{"formula": "Al2SSe2", "sg": "I41md", "case": "pressurized to 4 GPa", "xc": "M06", "theoretical direct band gap [eV]": 3.987}
{"formula": "C3H12BN", "sg": "R3m", "xc": "r²SCAN+D3(BJ)", "theoretical direct band gap [eV]": 7.168}
{"formula": "CF4 phase II", "case": "pressurized to 2 GPa", "xc": "MN12-SX", "theoretical direct band gap [eV]": 12.42}
{"formula": "zincblende MgSe", "case": "+3% biaxial strain in (001), no Poisson relaxation", "xc": "mTASK", "theoretical direct band gap [eV]": 5.448, "observed": "unstrained MgSe (zinc blende, F-43m): band gap = 4.05 eV (300 K)"}
{"formula": "chalcopyrite ZnSnN2", "xc": "PBEsol", "remark": "doubtful: the gap is so narrow that the bands may be crossed or inverted", "theoretical direct band gap [eV]": 0.035}
{"formula": "spinel Mg2GeO4", "xc": "optB88-vdW", "theoretical direct band gap [eV]": 2.798, "observed": "Mg2GeO4 (spinel, Fd-3m): optical gap = 5.1 eV (film, spectroscopic ellipsometry)"}
{"formula": "In2Si2O7", "sg": "C2/m", "case": "uniaxial [001] strain of +2%, laterally clamped", "xc": "HSE06@PBE", "theoretical direct band gap [eV]": 4.558}
{"formula": "SnH2Br2", "sg": "C2/c", "xc": "r²SCANh", "theoretical direct band gap [eV]": 4.697}
{"formula": "C4F12O5Sb2", "sg": "C2/c", "case": "pressurized to 3 GPa", "xc": "HSE06+D3(BJ)", "theoretical direct band gap [eV]": 6.243}
{"formula": "RbKH2S2O6", "sg": "P1", "xc": "mBEEF", "theoretical direct band gap [eV]": 5.645}
{"formula": "CCl3F3Ge", "sg": "C2/m", "case": "+3% uniaxial strain along [100], other dimensions held", "xc": "GW (G₀W₀@r²SCAN)", "remark": "doubtful: the step to a band edge, which was taken from another method's bands, may not hold here", "theoretical direct band gap [eV]": 8.852}
{"formula": "pyrochlore Sc2Si2O7", "sg": "Fd-3m", "xc": "LDA", "theoretical direct band gap [eV]": 3.922}